Simulation summary

Ca₃SSe₂ in P3̄m1, same cell size and shape as Sr₃SSe₂ | r²SCAN | computed E_g (direct) 3.306 eV
BaLuO₆I in P312, (0001) biaxial strain, ε = +1% | DD-r2SCANH+SOC | computed E_g (direct) 5.876 eV